Calculated properties

Task: estimate the rev-vdW-DF2//r²SCAN+rVV10 result for the reaction Ru(tmm)(CO)3 → Ru(tmm)(CO)2* + CO* (Ru(tmm)(CO)3 = tricarbonyl(trimethylenemethane)ruthenium) at a full inhibitor layer of (dimethylamino)trimethylsilane (bound by SiMe3(NMe2) → SiC5H14N* + ½ H2; 1.8 per nm²) on bare Pt(111) slab (surface cell area 1.67 nm²) (remark: not checked against measurements; the inhibitors move aside, over an unknown barrier).
Answer: reaction energy from the separated reactants to the adsorbed products -1.50 eV

Q: What does B2GP-PLYP-D3(BJ)//ωB97X-D3(BJ) give for dissociative ionization of gaseous SnF4(NH3) into SnF3(NH3) + F⁺ + 2 e⁻ by electron impact (remark: not checked against measurements)?
A: The thermodynamic threshold energy at 0 K is 22.12 eV.

Q: What does rev-vdW-DF2 give for solid C14H36N8Si (SMILES CN(C)C(=N[Si](N=C(N(C)C)N(C)C)(N(C)C)N(C)C)N(C)C) (molecular crystal, space group P21/c, 4 formula units per primitive cell, hypothetical packing copied from the Ge analogue)?
A: The dens. is 1.170 g/cm³ and the unique-axis cell parameter is 15.659 Å.

Q: What does PBEsol on r²SCAN+rVV10 geometries give for Y_Hf–V_O complex at the 180° (010) domain wall in orthorhombic Pca2_1 HfO2 (unreversed tetragonal mode, in-register polar layers, q = +1, pair at nonpolar parent positions (0, 0, 0) and (0.25, -0.25, 0.25), O site (CN = 3), A_DW = 53 Å² per pair) (remark: not checked against measurements; uncorrected for its images' field, which can attract the wall)?
A: The defect energy offset between the two domains, magnitude is 0.070 eV.

Task: estimate the HISS result for low-density amorphous InGaZnO4 (5.53 g/cm³) with one O atom replaced by N (O site with bonds of 1.86 Å to Ga, 1.94 Å to Zn, and 2.32 and 2.40 Å to In before substitution) (remark: a learned potential made the glass; not checked against measurements, and a related check on crystals missed; one site in one model).
Answer: charge-state transition level (1+/1-) under the CBM 1.50 eV and charge-state transition level (1+/1-) referenced to the VBM 2.00 eV

Q: What does r2SCAN give for the nonpolar orthorhombic Pbcn polymorph of HfO2 at an Fe cation fraction of 6.25% and a compensating O-vacancy site fraction of 1.56% (0 GPa, Hf30Fe2O63 quasirandom supercell, single configuration) (remark: not checked against measurements)?
A: The shortest axis of the pseudocubic unit cell is 4.897 Å, the intermediate axis length of the pseudocubic unit cell is 5.212 Å and the longest pseudocubic lattice parameter is 5.721 Å.

Task: estimate the r²SCAN+rVV10 result for the band of the skeletal bend at W bonded to five F and two O (mixed with the Hf-F stretch of F bonded to Hf and W; skeletal bend at Hf bonded to F and six O; the 2nd highest in wavenumber of 3 such; 3 modes per cell) at the reacting site after the step O-H* + WF6 → O-WF5* + HF on hydroxylated (-111) surface of monoclinic HfO2 with 2.3 terminal OH/nm² and 2.3 bridging OH/nm² (1.3 nm² surface cell) (remark: not checked against measurements; the product may have lower forms; less sure, as it couples to atoms that were held).
Answer: I_IR per cell (E ⊥ surface) 6.4 km/mol

Q: What does transition-state theory on rev-vdW-DF2//r²SCAN+rVV10 (no better than guessing on published processes) give for the initial uptake of bis(acetylacetonato)dioxomolybdenum with no inhibitor on bare Mo(110) vs. β-Si3N4(0001) (6.0 nm⁻² OH, 6.0 nm⁻² NH) (precursor partial pressure 10 Pa) (remark: this method missed its lab check on sticking probabilities; first steps on ideal surfaces, not a film's selectivity; the slab has a lower form; this approach missed its lab check on selectivity; uptake on Mo(110) may be too high)?
A: The log₁₀ of the uptake selectivity ratio, Mo(110) over hydroxylated Si3N4, at 150 °C is 2.0, the log₁₀ of the uptake selectivity ratio, Mo(110) over hydroxylated Si3N4, at 250 °C is 3.0 and the log₁₀ of the uptake selectivity ratio, Mo(110) over hydroxylated Si3N4, at 350 °C is 3.6.

Q: What does r2SCAN give for oxygen interstitial (O_i) in a-In-Ga-Zn-O with In:Ga:Zn = 4:2:3 (at a site where it rests at charge 0 as a peroxide ion, with O bonded to Zn at 1.91 Å, Zn at 2.05 Å, and O bonded to In at 2.13 Å, In at 2.28 Å, In at 2.52 Å, Fermi level at the conduction band minimum, against ½O2) (remark: a learned potential made the glass; not checked against measurements, and a related check on crystals missed; one site in one model)?
A: The charged-state formation energy (q = 0) is 0.64 eV and the charged-state formation energy (q = -2) is 0.08 eV.

Q: What does HSE06 on r²SCAN geometries give for a Zn atom (neighbours O at 1.92, 1.96 and 2.06 Å; H at 1.63 Å; nearest metal Zn at 2.91 Å; 1.63 Å from the defect) at interstitial H (charge -1; as H on metal; nearest metals Zn at 1.6 Å, Zn at 1.8 Å, Zn at 2.3 Å, Zn at 3.1 Å and In at 3.3 Å) in amorphous oxide of In and Zn in the atomic ratio 1:2 (remark: such values missed their lab check; a learned potential made the glass; usually not the lowest form at this charge; includes a lasting rearrangement of the glass)?
A: The ⁶⁷Zn quadrupolar coupling constant C_Q is 24.7 MHz and the asymmetry η_Q of the quadrupole coupling tensor is 0.22.

Q: What does scalar-relativistic Hartree-Fock give for the isolated neutral H–Ni diatomic system (b = 0 trajectory on the lowest electronic state found, as a function of relative translational energy) (remark: not checked against measurements)?
A: The r_min at 1000 eV is 0.1568 Å and the r_min at 3000 eV is 0.0782 Å.

Q: What does HSE06 give for substitutional indium in diamond cubic silicon (Fd-3m) (ground-state configuration in each charge state)?
A: The trace of the relaxation volume tensor for q = -1, E_F at the VBM is 11.6 Å^3, the relaxation volume in charge state -1 with the Fermi level at the conduction band minimum is 14.5 Å^3, the strain derivative of the defect formation energy, dE_f/dε, for biaxial tension in the (001) plane, q = -1, E_F at the VBM is -89 meV/% and the first derivative of the defect formation energy with respect to tensile strain, [110] uniaxial stress, q = -1, Fermi level pinned at the top of the valence band is -42 meV/%.

Q: What does rev-vdW-DF2//r²SCAN+rVV10 give for the reaction O-H* + HfCp(NMe2)3 → O-Hf(C5H5)(NMe2)2* + HNMe2 (HfCp(NMe2)3 = (cyclopentadienyl)tris(dimethylamido)hafnium) at a full inhibitor layer of 2,2,6,6-tetramethyl-3,5-heptanedione (enol) (bound by Hthd + OH* → C11H19O2* + H2O; 1.4 per nm²) on amorphous SiO2 surface bearing 4.1 OH groups per nm² (surface cell area 1.45 nm²) (remark: not checked against measurements; one patch of a glass that a learned potential made; the reference layer relaxed to a lower form; the slab has a lower form)?
A: The saddle-point energy relative to the isolated reactants is 0.59 eV, the activation barrier relative to the adsorbed state is 1.38 eV, the ΔE_TS = E_TS(with inhibitor) − E_TS(without inhibitor), best site on each surface is 2.05 eV, the reaction energy from the separated reactants to the adsorbed products is 0.38 eV and the overall energy change of reaction from isolated reactants to isolated products is -0.05 eV.

Q: What does PBEsol give for Ti-alloyed polar Pca2₁ ZrO2 with Ti on 12.5% of cation sites ((111) film, 0% biaxial strain, Zr28Ti4O64 SQS cell, single domain, axis 1 = long axis, axis 3 ∥ P (fluorite reference)) (remark: not checked against measurements)?
A: The e33 is -2.56 C m⁻², the e31 is -3.77 C m⁻², the e32 is -2.97 C m⁻², the e15 is -0.56 C m⁻² and the e24 is 0.73 C m⁻².

Q: What does ωB97X-D3(BJ) give for gaseous MgH(OiPr) (name: hydrido(isopropoxo)magnesium)?
A: The zero-point energy correction is 2.814 eV.

Q: What does optB88-vdW//r²SCAN+rVV10 give for the reaction OH* + phenol → OPh* + H2O on amorphous Al2O3 surface bearing 7.2 OH groups per nm² (surface cell area 1.11 nm²) (remark: not checked against measurements; one patch of a glass that a learned potential made; the slab has a lower form)?
A: The reaction energy from the separated reactants to the adsorbed products is -0.80 eV.

Task: estimate the transition-state theory on optB88-vdW//r²SCAN+rVV10 result for the reaction Hf(MeCp)2Me(OMe) → C14H19HfO* + H* (by C-H scission; Hf(MeCp)2Me(OMe) = methoxo(methyl)bis(methylcyclopentadienyl)hafnium) at a full inhibitor layer of ethanol (bound by EtOH → C2H5O* + ½ H2; 5.7 per nm²) on bare Ru(0001) slab (1.57 nm² surface unit cell, gas-phase pressure of 10 Pa) (remark: not checked against measurements; an unconfirmed saddle; with estimated vibrations).
Answer: Arrhenius activation energy at 250 °C, relative to the adsorbed state 1.60 eV, log10 of the first-order rate constant for reaction of the adsorbed species, in s⁻¹, at 250 °C -4.9, log10 of the reverse rate constant in s⁻¹ at 250 °C 9.5 and log10 of the reactive uptake coefficient at 250 °C -16.7

Q: What does RPBE on r²SCAN geometries give for an extra Ag atom in amorphous WN (relaxed from the largest voids, mean over sites) (remark: not checked against measurements; a learned potential made the glass; the glass settled further at some sites)?
A: The dissolution energy relative to bulk Ag is 2.06 eV.

Q: What does r2SCAN give for substitutional vanadium on the gallium site in zinc-blende gallium(III) phosphide (F-43m)?
A: The net atomic charge of V from Bader analysis, defect charge state 0 is 1.31 e and the net atomic charge of V from Bader analysis, defect charge state -1 is 1.18 e.

Q: What does harmonic transition-state theory on RPBE//rev-vdW-DF2 give for the reaction Cu(dmap)2* → Cu(dmap)* + dmap* on Cu(111) (dmap: 1-dimethylamino-2-propoxide) (remark: the saddle has no imaginary mode on a rigid slab)?
A: The log₁₀ of the forward rate constant k_f (s⁻¹) at 200 °C is 5.8, the log₁₀ of the forward rate constant k_f (s⁻¹) at 300 °C is 6.9, the log₁₀ of the forward rate constant k_f (s⁻¹) at 400 °C is 7.7, the base-10 logarithm of the per-site reverse rate constant in s⁻¹ at 300 °C and unit coverages is 6.4 and the reactive sticking coefficient at 300 °C (log10) is -11.7.

Task: estimate the HSE06 result for interstitial W in wurtzite GaN (P63mc) (remark: a lower state may be missing; this method missed its lab check on levels).
Answer: no-phonon line energy for electron trapping by the defect in charge state +3 1.71 eV and relaxation energy E_rel (electron capture, initial charge +3) 1.17 eV

Task: estimate the ωB97M-V//ωB97X-D3(BJ) result for gaseous Si(NEt2)(OMe)3 (name: (diethylamino)trimethoxysilane) (remark: not checked against measurements).
Answer: vertical ionisation energy (VIE) 8.25 eV and adiabatic ionization energy 7.54 eV

Task: estimate the optB88-vdW//r²SCAN+rVV10 result for the reaction O-H* + Mo(NMe2)4 → O-Mo(NMe2)3* + HNMe2 (Mo(NMe2)4 = tetrakis(dimethylamido)molybdenum) on hydroxylated monoclinic ZrO2(-111) with 4.5 bridging OH nm⁻² (surface cell area 1.33 nm²) (remark: r2SCAN+rVV10 missed its lab check on barriers; a lower path may exist; includes a rearrangement of the surface; its electronic state is in doubt).
Answer: activation barrier relative to the adsorbed state 0.45 eV

Q: What does optB88-vdW//r²SCAN+rVV10 give for the reaction [C4H9S]* + MoO2Cl2 → Cl* + [C4H9S]MoO2Cl at a full inhibitor layer of butanethiol (bound by BuSH + OH* → C4H9S* + H2O; 2.7 per nm²) on amorphous TiO2 with 4.1 OH per nm² (1.46 nm² cell) (remark: not checked against measurements; one patch of a glass that a learned potential made)?
A: The overall energy change of reaction from isolated reactants to isolated products is 0.29 eV.

Task: estimate the r²SCAN ΔSCF on r²SCAN+rVV10 geometries result for an O atom (in C2H5O3Zn; bonded to 2 O) of the adsorbed product of the step O-ZnEt* + O3 → O-Zn(OOOEt)* (earlier: ZnEt2 binds at O-H and loses Et as C2H6) on hydroxylated (0001) surface of wurtzite ZnO with 5.6 bridging OH groups per nm² (areal coverage of 0.92 per square nanometer) (remark: its lab check passed, but had no case like this; the slab has an unscreened polarization field; the slab's own field lowers the top's lines by roughly 0.2 eV against the substrate's; the product may have lower forms; less sure, as electrons probably drifted into a level that the hole pulls down).
Answer: E_B(O 1s) (adsorbate-free surface E_vac = 0, calibrated to one experimental line) 537.17 eV and O 1s BE shift from the substrate signal 3.90 eV

Q: What does ωB97M-V//ωB97X-D3(BJ) give for gaseous RuCpCl (name: chloro(cyclopentadienyl)ruthenium) (remark: a ground state's spin is unsure)?
A: The anion relaxation energy (E_relaxed − E_neutral geometry) is -0.27 eV.

Task: estimate the r²SCAN ΔSCF result for an O atom (of a hydroxyl; neighbours In at 2.10 Å (which has 5 O), In at 2.15 Å (6 O); H at 0.979 Å; 0.98 Å from the defect) at interstitial H (charge -1; as a hydroxyl; nearest metals Ga at 2.5 Å, In at 2.6 Å, Ga at 2.7 Å, In at 2.7 Å and In at 3.5 Å) in amorphous oxide of In and Ga in the atomic ratio 1:2 (remark: a learned potential made the glass; metals trap two of the electrons, and in HSE06 such forms are almost never as stable as charge +1; includes a lasting rearrangement of the glass; without the cell's charged background, about 0.2 eV higher per unit of positive charge).
Answer: XPS chemical shift ΔE_b of the O 1s level relative to its mean in the defect-free film 0.39 eV

Task: estimate the ωB97M-V//ωB97X-D3(BJ) result for gaseous Zr(NMe2)(OH) (name: (dimethylamido)(hydroxo)zirconium) (remark: a ground state's spin is unsure; spin-contaminated).
Answer: energy of the relaxed cation relative to the cation at the neutral geometry -0.28 eV and anion relaxation energy (E_relaxed − E_neutral geometry) -0.15 eV

Task: estimate the r²SCAN+rVV10 result for CoCp(CO)2 adsorbed on a free monolayer of MoS2 (coverage 0.72 × 10¹⁴ cm⁻², molecular state).
Answer: Bader charge on the adsorbate (net, positive for electron loss) 0.01 e and E_vac(after adsorption) − E_vac(before adsorption) -0.42 eV

Q: What does B3LYP-D4/C-PCM give for the intermediate in the aqueous cleavage of the Si-O bond of Si(CH3)(OH)2-OSiH3 (a cluster model of a low-k organosilicate) by water (helped by NH4⁺) (3 further explicit waters, etchant at 1 mol/L, associative path; at this point: adduct)?
A: The Si(central)–O(leaving) bond length is 1.766 Å.

Q: What does r²SCAN+rVV10 give for the 8-cation-layer free-standing (100) slab of NaCl-type MgO (Fm-3m) (2×2 slab model with a 35 Å² cross section, 2 HF added to each of its two faces) (remark: not checked against measurements)?
A: The separation of cation layers 1 and 2 (layer 1 outermost, mean of the two faces) is 2.173 Å, the separation of cation layers 2 and 3 (layer 1 outermost, mean of the two faces) is 2.088 Å, the separation of cation layers 3 and 4 (layer 1 outermost, mean of the two faces) is 2.096 Å and the separation of cation layers 4 and 5 (layer 1 outermost, mean of the two faces) is 2.094 Å.

Q: What does optB88-vdW//rev-vdW-DF2 give for the reaction 4 CoAl(s) + Co(acac)3(g) → 2 Al2O3(s) + 5 Co(s) + 39/4 C(s) + 21/4 CH4(g) (acac: acetylacetonate) (remark: this method missed its lab check, putting depositions too far uphill)?
A: The E_elec(products) − E_elec(reactants) is -20.06 eV, the reaction free energy at 200 °C with each gas at 1 bar is -22.29 eV, the reaction free energy at 300 °C with each gas at 1 bar is -22.66 eV and the reaction free energy at 400 °C with each gas at 1 bar is -23.01 eV.